Calculations on the Bi_Si-Bi_Si complex in Si (M_tot = 0 μ_B at q = +2, M_tot = 1 μ_B at q = +1) with HSE06 (remark: one charge is never the lowest (negative U); the pair isn't bound at some charges; depends on the cell's size) yield a (2+/1+) CTL above the VBM of 0.81 eV and a (2+/1+) CTL below the CBM of 0.33 eV.

Calculations on Al(acac)Cl2 adsorbed on Al/Cu-terminated η2-CuAl(001) (axes b < c < a) (acac: acetylacetonate) with rev-vdW-DF2 yield a shortest Al-Cu distance (adsorbate Al, surface Cu) of 2.70 Å, a minimum Al-Al bond length between adsorbate and surface of 2.80 Å, a shortest O-Al distance (adsorbate O, surface Al) of 1.82 Å, a shortest C-Al distance (adsorbate C, surface Al) of 2.14 Å, a shortest Cl-Al distance (adsorbate Cl, surface Al) of 2.25 Å and a longest C-C bond length in the adsorbate of 1.52 Å.

With rev-vdW-DF2, we obtain for an ordered monolayer of the thiol C6H5F9S (R-SH → RS* + ½ H2, R = 1H,1H,2H,2H-perfluorohexyl) on bare NiAl(110) (3.46 molecules per nm², 2 per cell) a number of tail bonds in the gauche conformation of 0 per cell, a mean count of surface attachment bonds of 3 per molecule, an avg. bond length, adsorbate S to substrate Ni of 2.27 Å and an avg. bond length, adsorbate S to substrate Al of 2.70 Å.

Calculations on a 0°-aligned CdCl2 van der Waals bilayer with no lateral offset (AbC AbC) (bottom-up stacking notation, uppercase anions) with LDA (remark: not checked against measurements) yield a VBM relative to the vacuum level above of -7.953 eV and an E_CBM w.r.t. the vacuum above the top surface of -4.254 eV.

Calculations on yttrium-doped wurtzite ZnO (12.5% of the cation sites) with 6.25% compensating cation vacancies (fully relaxed, single Zn39Y6O48 SQS) with r2SCAN (remark: not checked against measurements) yield an electromechanical coupling factor kt² of 11.2 %.

With r2SCAN+rVV10, we obtain for a Cl atom (bonded to 2 In of the surface) of reacted SiHCl3 (split into Cl2HSi (on O) and Cl (on In)) on adsorbate-free In2O3(111) in the bixbyite structure (areal coverage of 0.56 per square nanometer) (remark: other products may be lower) a d_min(Cl_ads–In_surf) of 2.67 Å, a maximum Cl–In bond distance to the substrate of 2.71 Å and a height along the surface normal, measured from the adsorbate-free slab's topmost heavy atom of 0.9 Å.

Calculations on the elementary step SiH2I2* → SiHI2* + H* at the Si/Ti-terminated (0001) surface of Ti5Si3 with harmonic transition-state theory on rev-vdW-DF2 (remark: this method missed its lab check on barriers; the program warned about an electronic state; an adsorbate has partly split; the barrier may be too low, as DFT didn't follow the whole path; it probably has a faster way to split) yield a lg(k_fwd/s⁻¹) at 200 °C of 8.8, a lg(k_fwd/s⁻¹) at 300 °C of 9.6 and a lg(k_fwd/s⁻¹) at 400 °C of 10.1.

With r2SCAN+rVV10//rev-vdW-DF2, we obtain for the decomposition of adsorbed CH3C into adsorbed CH3 and adsorbed C on Al/Cu-terminated θ-CuAl2(101) (remark: not checked against measurements; the surface itself rearranges) a reaction energy for separately adsorbed reactants and products of -0.02 eV.